Q: What does r2SCAN-D4/SMD//B3LYP-D4 give for OH⁻-induced Ge-H bond rupture in the Ge(SiH3)3-H cluster of SiGe, with N(CH3)4⁺, in water (3 explicit H2O added, c(etchant) = 1 mol/L, etchant parts already associated, a second alternative to the lowest path, associative) (remark: this method missed its lab check; ωB97M-V's barriers for Ge and SiGe are far above those from measured etch rates)?
A: The ΔG‡(25 °C, largest rise from reactants or any earlier minimum) is 113.8 kJ mol⁻¹.

Q: What does r2SCAN-D4/SMD//B3LYP-D4 give for the aqueous cleavage of the Si-O bond of Si(OH)3-OC2H5 (a cluster model of deposited SiO2) by water (helped by H3PO4) (3 extra explicit H2O, [etchant] = 1 M, associative alternative to the lowest pathway found) (remark: this method missed its lab check)?
A: The ΔG‡(25 °C, largest rise from reactants or any earlier minimum) is 62.9 kJ mol⁻¹.

Task: estimate the LC-ωPBE-D3(BJ)/SMD//B3LYP-D4 result for the aqueous cleavage of the Si-N bond of Si(NHSiH3)(NH2)2-NHSiH3 (a cluster model of silicon nitride) by H3PO4 with H3O⁺ (3 further explicit waters, etchant at 1 mol/L, its parts already together, associative path) (remark: this method missed its lab check; probably overstates the barrier, as another protonated group would leave first; ωB97M-V's Si-N barriers are far below those from measured etch rates).
Answer: ΔG‡(25 °C, largest rise from reactants or any earlier minimum) 40.7 kJ mol⁻¹ and per-bond log10 TST rate (rate in s⁻¹) for 1 M preassociated etchant at T = 25 °C 5.7

Task: estimate the LC-ωPBE-D3(BJ)/SMD//B3LYP-D4 result for the aqueous cleavage of the Si-O bond of Si(SiH3)3-OH (a cluster model of silicon) by acid hydrolysis with H3O⁺ (3 further explicit waters, etchant at 1 mol/L, associative path) (remark: this method missed its lab check; rough, as its top isn't a saddle; probably too high, as the hydronium must stay beside the bond).
Answer: ΔG‡(25 °C, largest rise from reactants or any earlier minimum) 74.2 kJ mol⁻¹ and log10 of the pseudo-first-order Eyring rate constant per bond in s⁻¹ at 25 °C and 1 mol/L etchant -0.2

Q: What does ωB97M-V/C-PCM//B3LYP-D4 give for the aqueous oxidation of the Si-Sb bond of SiH2(OH)-SbH2 (a cluster model of antimony-doped silicon) by H2O2 with NH3 (1 mol dm⁻³ preassociated etchant, 3 further water molecules treated explicitly, oxidation in more than one elementary step) (remark: this method missed its lab check)?
A: The ΔG‡(25 °C, largest rise from reactants or any earlier minimum) is 58.6 kJ mol⁻¹ and the per-bond log10 TST rate (rate in s⁻¹) for 1 M preassociated etchant at T = 25 °C is 2.5.

Task: estimate the LC-ωPBE-D3(BJ)/SMD//B3LYP-D4 result for the aqueous cleavage of the Si-N bond of Si(NH2)(OH)2-N(SiH3)2 (a cluster model of silicon nitride) by HF with H3PO4 (3 further explicit waters, etchant at 1 mol/L, its parts already together, associative path) (remark: this method missed its lab check; probably overstates the barrier, as another protonated group would leave first; ωB97M-V's Si-N barriers are far below those from measured etch rates).
Answer: ΔG‡(25 °C, largest rise from reactants or any earlier minimum) 30.8 kJ mol⁻¹ and per-bond log10 TST rate (rate in s⁻¹) for 1 M preassociated etchant at T = 25 °C 7.4

Task: estimate the ωB97M-V/SMD//B3LYP-D4 result for the breaking of the Si–N bond by two molecules of aqueous HF in a Si(NH2)2(OH)-NH2 cluster representing silicon nitride (with 3 extra waters treated explicitly, 1 mol L⁻¹ preassembled etchant, via an associative path other than the lowest path identified) (remark: this method missed its lab check; ωB97M-V's Si-N barriers are far below those from measured etch rates).
Answer: ΔG‡(25 °C, largest rise from reactants or any earlier minimum) 48.7 kJ mol⁻¹

Task: estimate the PBE0-D3(BJ)/SMD//B3LYP-D4 result for the wet chemical oxidation of the Si-Ge bond in SiGe (cluster model Si(OH)3-GeH3) by ClO⁻ in water (concerted oxidation with 3 additional explicit waters, etchant concentration 1 mol L⁻¹) (remark: this method missed its lab check; only the oxidant's O transfer was searched, and its Cl transfer may be much faster; ωB97M-V's barriers for Ge and SiGe are far above those from measured etch rates).
Answer: ΔG‡(25 °C, largest rise from reactants or any earlier minimum) 42.0 kJ mol⁻¹ and log10 of the pseudo-first-order Eyring rate constant per bond in s⁻¹ at 25 °C and 1 mol/L etchant 5.4